{"compound": "tetragonal InNaSiO4", "space_group": "#82", "method": "SevenNet-l3i5+D3(BJ) (machine-learned potential)", "shear modulus (Hill average) [GPa]": 18.40, "Young's modulus (Hill average) [GPa]": 48.92, "elastic constant C11 [GPa]": 67.13, "elastic constant C12 [GPa]": 36.23, "elastic constant C13 [GPa]": 40.69, "elastic constant C33 [GPa]": 60.93}
{"compound": "orthorhombic In6NP5", "space_group": "#25", "method": "DFT-PBEsol", "formation energy [eV per atom]": -0.1}